DFT results

Calculations on Nb2ScYGe2 (space group P4mm, No. 99) with r2SCAN yield an E_f of -0.72 eV per atom.
Calculations on Ga7N2P5 (space group R3m, No. 160) with LDA (remark: doubtful: it includes the strain energy of another functional's geometry) yield an E_f of -0.34 eV per atom.
With PBEsol, we obtain for CaZrGeO5 (space group C2/c) an E_f of -2.80 eV per atom.
With LDA, we obtain for CsN3 (cesium azide) (space group P4/mmm, No. 123) an E_f of -0.39 eV per atom. As measured, CsN3 (I4/mcm) has a formation enthalpy of -9.92 kJ/mol.
Calculations on Ga4Al3N5P2 (space group Cm) with HSE06 (remark: doubtful: it includes the strain energy of another functional's geometry) yield an E_f of -0.60 eV per atom.
Calculations on Lu3C2 (space group P-3m1) with MACE-MPA-0 (machine-learned potential) yield an E_f of -0.44 eV per atom.
Calculations on Al6TaW (space group C2/m, No. 12) with LDA (remark: doubtful: it includes the strain energy of another functional's geometry) yield an E_f of -0.22 eV per atom.
Calculations on IrMo5 (space group Cmmm, No. 65) with PBEsol yield an E_f of 0.09 eV per atom.
Calculations on Al2Zn2CaBa (space group P-3m1, No. 164) with HSE06 yield an E_f of -0.26 eV per atom.
With r²SCAN+SOC, we obtain for AuInBa2As2 (space group P-6m2, No. 187) an E_f of -0.89 eV per atom.
With r²SCAN+rVV10, we obtain for TiCu2Ga (space group P4/mmm) an E_f of -0.17 eV per atom.
With SevenNet-l3i5 (machine-learned potential), we obtain for Sn8PtZn3 (space group Pm-3m, No. 221) an E_f of -0.07 eV per atom.
Calculations on SiGeO4 (space group I41/a, No. 88) with r²SCAN+rVV10 (remark: doubtful: it includes the strain energy of another functional's geometry) yield an E_f of -2.28 eV per atom.
With r2SCAN, we obtain for CuAg2SiS4 (space group I-4, No. 82) an E_f of -0.44 eV per atom.
Calculations on NbTiSr2O6 (space group I4/m, No. 87) with PBEsol yield an E_f of -3.12 eV per atom.
With optB86b-vdW, we obtain for ZnAuMg (space group Imma, No. 74) an E_f of -0.35 eV per atom.
With SevenNet-0 (machine-learned potential), we obtain for antiperovskite PtCr3N (remark: not the ground state) an E_f of -0.42 eV per atom.
With LDA, we obtain for Ti4ScHf3As4 (space group I4mm, No. 107) (remark: doubtful: it includes the strain energy of another functional's geometry) an E_f of -1.01 eV per atom.
With PBEsol, we obtain for Zn3HgCdS3Te2 (space group Cm, No. 8) an E_f of -0.49 eV per atom.
Calculations on CuIrAg (space group P4/nmm, No. 129) with HSE06 (remark: doubtful: it includes the strain energy of another functional's geometry) yield an E_f of 0.33 eV per atom.
With BEEF-vdW, we obtain for SnCdSTe (space group Cm, No. 8) an E_f of -0.38 eV per atom.
Calculations on Ag3Pd2Mg (space group P6/mmm, No. 191) with r²SCAN+SOC yield an E_f of -0.07 eV per atom.
With PBEsol, we obtain for Y2CaS3O (space group Cm, No. 8) an E_f of -2.46 eV per atom.
With PET-OMat-S (machine-learned potential), we obtain for ZrAgGa (space group Amm2) an E_f of -0.34 eV per atom.
With LDA, we obtain for MgCd7SSe7 (space group P3m1) an E_f of -0.64 eV per atom.
Calculations on Co2PdNi2 (space group C2/m) with PBEsol yield an E_f of 0.05 eV per atom.
With PBEsol, we obtain for Ga2InAlN2As2 (space group Pm, No. 6) an E_f of -0.29 eV per atom.
With GAM, we obtain for InCu4Co (space group F-43m, No. 216) (remark: not the ground state; doubtful) an E_f of 0.15 eV per atom.
Calculations on Sc2BaTe4 (space group Cccm, No. 66) with WC (remark: doubtful: it includes the strain energy of another functional's geometry) yield an E_f of -1.24 eV per atom.
With PBEsol, we obtain for BTaO4 (space group F-43m, No. 216) an E_f of -2.60 eV per atom.
With r2SCAN, we obtain for PtGeSi (space group Imm2, No. 44) an E_f of 0.08 eV per atom.
Calculations on Ga2AlAu3Se6 (space group C2/m, No. 12) with rMS-RPBEl yield an E_f of -0.29 eV per atom.